Calculated properties

According to DFT-PBEsol, LaAgO3 (Pm-3m) (at 15 GPa) has a density of states within about 0.2 eV of the Fermi energy of 0.158 states/eV per atom.